Calculated properties

Compound  Space group  Functional  Remark  me* [m_0]
rhombohedral TiP2S6  No. 146  r²SCAN+D3(BJ)  -  1.60
monoclinic copper hafnium telluride Cu2HfTe3  No. 11  r2SCAN  -  0.43
tetragonal Sn2Pb4SiO8  No. 119  r²SCAN+rVV10  -  0.46
monoclinic Ga2Al2P3Sb  No. 5  optB88-vdW  doubtful  0.21
tetragonal GeTiN2O  No. 107  PBEsol  -  0.25
tetragonal Na2SrSbH  No. 123  r2SCAN  -  0.35
MnZrF6  R-3  r²SCAN+rVV10  doubtful  1.94
orthorhombic strontium indium gallium selenide SrInGaSe4  No. 23  r2SCAN  doubtful  0.37
tetragonal potassium cadmium indium selenide KCd2InSe4  No. 121  HSE06  doubtful: it relaxed to a cell whose proportions differ from the given one's by over 8%  0.16
orthorhombic Sr3CaSO3  No. 38  PBEsol  doubtful  0.47
rhombohedral lithium zinc nitride Li4ZnN2  No. 166  PBEsol  -  0.63
orthorhombic Cd2AlNO2  No. 36  HSE06  -  0.27